When the initial uptake of (cyclopentadienyl)trimethoxohafnium after the inhibitor acetylacetone (enol) (100 Pa; a layer with a one-molecule gap in each cell wherever it stays) on clean tungsten (110) versus OH-terminated amorphous SiO2 (4.1 OH/nm²) (precursor partial pressure 10 Pa) is calculated with transition-state theory on r2SCAN+rVV10 (no better than guessing on published processes) (remark: this method missed its lab check on sticking probabilities; first steps on ideal surfaces, not a film's selectivity; one patch of a glass that a learned potential made; the slab has a lower form; this approach missed its lab check on selectivity; uptake on W(110) is rough), the log10 of the relative uptake rate on W(110) versus SiO2 at 150 °C is 0.0, the log10 of the relative uptake rate on W(110) versus SiO2 at 250 °C is 0.0 and the log10 of the relative uptake rate on W(110) versus SiO2 at 350 °C is 0.5.